{"formula": "clean Cu(111) vs. amorphous SiO2 with 4.1 OH/nm²", "case": "initial uptake of HfI4 after the inhibitor pyridine (100 Pa; a full layer wherever it stays), precursor pressure at the surface 10 Pa", "xc": "transition-state theory on r²SCAN+rVV10 (no better than guessing on published processes)", "remark": "this method missed its lab check on sticking probabilities; first steps on ideal surfaces, not a film's selectivity; one patch of a glass that a learned potential made; the reference surface relaxed to a lower form; the slab has a lower form; this approach missed its lab check on selectivity; uptake on Cu(111) is rough", "log10 of the ratio of the uptake rate on Cu(111) to that on SiO2 at 350 °C": 0.0}